Formula, Symmetry, System, Method, Remark, Result, lab value
In2Sn2O6IBr, "Fmmm, No. 69", -, DFT-PBEsol, -, theoretical band gap 0.00 eV, -
face-centered cubic Al, -, "(001) facet, 12.1 Å film", DFT (r2SCAN), -, surface energy 1.10 J/m2, Al (Fm-3m): mean surface energy = 0.98 J/m² (solid-vapor surface)
VWCN, R3m, "(11-20) surface, 7.5 Å film", r2SCAN+rVV10, doubtful: it includes the strain energy of another functional's geometry, surface energy 2.73 J/m2, -
CdZn4SSe4, Imm2, "(100) surface, 6.0 Å film", RPBE, -, electron affinity 3.53 eV, -
Pt2Si3, P63/mmc, "(11-20) surface, 5.9 Å film", DFT-PBE, -, mean distance to the nearest neighbour 2.400 Å; distance between the film's outermost nuclei 3.968 Å; shortest distance between two atoms 2.345 Å, -
cubic Laves phase YRh2, -, -, DFT (r2SCAN), -, lattice constant a 7.504 Å, a = 7.488 Å (C15 Cu2Mg type)
In2SeS, "P63mc, No. 186", "isolated sheet, 3 layers", PBE+D3(BJ), doubtful, ionization potential 5.50 eV, -
H4MgZnO4, "C2/m, No. 12", "point defect Ga(Mg), 1 in 4", LDA+U, -, theoretical widest gap near the Fermi level 2.278 eV; theoretical gap between filled and empty levels 0.000 eV, -